Calculated properties

fluorite-type cobalt disilicide(111) surface, d_slab = 15.3 Å | DFT-PBEsol | avg. NN distance r_NN 2.288 Å | slab thickness between the outermost nuclei 13.60 Å | minimum interatomic distance 2.267 Å